Calculated properties

* (120)-oriented Li5SiSb4 surface [#83]: r2SCAN meta-GGA E_surf 0.35 J m⁻²
* Pt5SeS4 [P42/m], (121) surface: r2SCAN meta-GGA E_surf 0.87 J m⁻²
* (100)-oriented Rb2Ba2Mg7Ga4F24 surface [#227]: r2SCAN meta-GGA (remark: perhaps lowered by a distortion) E_surf 0.54 J m⁻²
* (001)-oriented HgZnGeS4 surface [#82]: r2SCAN meta-GGA E_surf 0.41 J m⁻²
* (100)-oriented FeAlN2 surface [#115]: r2SCAN meta-GGA E_surf 2.34 J m⁻²
* CaCoH3 [Pm-3m], (111) surface: r2SCAN meta-GGA E_surf 1.46 J m⁻²
* TiFeSb [F-43m], (331) surface: r2SCAN meta-GGA E_surf 1.61 J m⁻²
* (20-1)-oriented Cs2VSe3 surface [#12]: r2SCAN meta-GGA E_surf 0.16 J m⁻²
* (010)-oriented Ca2BiMnTe4 surface [#74]: r2SCAN meta-GGA E_surf 0.30 J m⁻²
* Cr4C3N [Fmm2], (111) surface, no spin: r2SCAN meta-GGA E_surf 3.45 J m⁻²
* (010)-oriented Mg2AlF7 surface [#2]: r2SCAN meta-GGA E_surf 0.66 J m⁻²
* (01-11)-oriented Ba2LaAs2Br surface [#164]: r2SCAN meta-GGA E_surf 0.52 J m⁻²
* (001)-oriented Dy2MgTa2WN6 surface [#63]: r2SCAN meta-GGA (remark: may be polar) E_surf 3.69 J m⁻²
* (130)-oriented SrSn2O5 surface [#63]: r2SCAN meta-GGA E_surf 0.98 J m⁻²
* (010)-oriented MgZnB24C4 surface [#44]: r2SCAN meta-GGA (remark: may be polar) E_surf 2.21 J m⁻²
* (20-25)-oriented nitrogen trifluoride surface [#161]: r2SCAN+rVV10 E_surf 0.07 J m⁻²
* AlSe [R3m], (0001) surface: r2SCAN+rVV10 E_surf 0.12 J m⁻²
* (001)-oriented ScZrN2 surface [#129]: r2SCAN meta-GGA E_surf 1.46 J m⁻²
* (120)-oriented α-lead dioxide surface: r2SCAN meta-GGA E_surf 1.02 J m⁻²
* (110)-oriented NaAsSe2 surface [#9]: r2SCAN+rVV10 E_surf 0.28 J m⁻²
* (013)-oriented GeSi2O6 surface [#19]: r2SCAN meta-GGA E_surf 1.83 J m⁻²
* (SF3)(BF4) [R3], (10-14) surface: r2SCAN+rVV10 E_surf 0.14 J m⁻²
* (310)-oriented zircon-type yttrium phosphate surface: r2SCAN+rVV10 E_surf 1.13 J m⁻²
* (010)-oriented Sc3GeSe2 surface [#71]: r2SCAN meta-GGA E_surf 0.67 J m⁻²